Computed values

Task: estimate the hybrid DFT (HSE06) result for a substitutional cobalt impurity (Co<sub>Si</sub>) in diamond cubic elemental silicon (charge 0, spin 1/2, about C3v symmetry, nucleus: Si with 4 Si at 2.35 to 2.36 Å, 5.91 Å from the atom with the most spin, mean of 3 alike) (remark: not fully relaxed; may be spin-contaminated; the isotropic part lacks core polarization).
Answer: smallest-magnitude principal value of the ²⁹Si hyperfine tensor -11.0 MHz, ²⁹Si hyperfine parameter A<sub>2</sub> (principal values ordered by magnitude) -11.5 MHz and largest-magnitude principal value of the ²⁹Si hyperfine tensor -16.7 MHz